DFT results

The band of the Si-O stretch of OH bonded to Si (mixed with the motion of the slab's own bonds; one mode per cell) at the reacting site after the step O-H* + O-SiCl3* → (O)2SiCl2* + HCl (earlier: SiCl4 binds at O-H and loses Cl as HCl) on amorphous SiO2 slab bearing 4.1 OH per square nanometer of surface (1.5 nm² supercell) was studied in GGA-PBEsol (remark: not checked against measurements; one small patch, and a learned potential made the glass; the product may have lower forms), where its infrared intensity (per cell, field normal to the surface) equals 19 km/mol.